{"compound": "a free-standing (112) film of 8 cation layers cut from tetragonal (P42/nmc) ZrO2", "system": "indexed on a 3.6 × 3.6 × 5.2 Å cell, with 3 HCl taken up on each face per 37 Å² cell", "method": "r2SCAN on r2SCAN+rVV10 geometries", "remark": "not checked against measurements", "relative energy of the parent bulk polymorph, referenced to bulk monoclinic P21/c [meV per cation]": 79.8}